First-principles data

| formula | space group | system | functional | remark | result |
|---|---|---|---|---|---|
| TiTaN2 | I41/amd | H migration by the interstitial mechanism | RPBE on rescaled r²SCAN geometries | not checked against measurements; the real crystal is probably full of vacancies, unlike this ideal one | migration barrier for diffusion in three dimensions (without zero-point energy) 0.80 eV; migration barrier for diffusion in three dimensions (with zero-point energy from r2SCAN) 0.74 eV |
| zircon-type ZrSiO4 | - | zirconium-site chromium | r²SCAN with HSE06 band edges | less sure for a partly filled d or f shell; the carriers may be the host's own; a charge may not be stable; the host's gap may be too narrow; this method missed its lab check | transition level above valence band (+2/+1) 0.36 eV; transition level below conduction band (+2/+1) 6.09 eV |